DFT results

* Ag₄TeSe₃S₂ [Cm]: BEEF-vdW density of states within about 0.4 eV of the Fermi energy 0.484 states/eV per atom
* Hf₂S₃Te [C2/m], 2D slab, 1 layer: HSE06+D3 calculated minimum direct energy gap 0.791 eV
* Zn₄Te₃Se [R3̄m]: HSE06+D3 volume 27.1 A^3/atom
* B2 YAl: r2SCAN+rVV10 volume 23.2 A^3/atom
* Mg3ScRu2Ir2Zn4 [Cm]: PET-OMat-S (machine-learned potential) transverse sound velocity vt of the polycrystalline aggregate 2.295 km s⁻¹, ΘD (elastic) 308.3 K
* Nb-Sn compound Nb₅Sn [Cmmm], (100) face, 6.9 Å film: r2SCAN density of states within about 0.2 eV of the Fermi energy 1.025 states/eV per atom
* AuInTe2 [P21], (100) surface, 13.7 Å film: r2SCAN ionization potential 5.29 eV
* CsC₂O₂ [C2/m], neutral hydrogen in an interstitial position, 40-atom cell, from the pure elements: MACE-MPA-0 (machine-learned potential) (remark: doubtful: it relaxed to a cell whose proportions differ from the given one's by over 8%) ΔEf 0.34 eV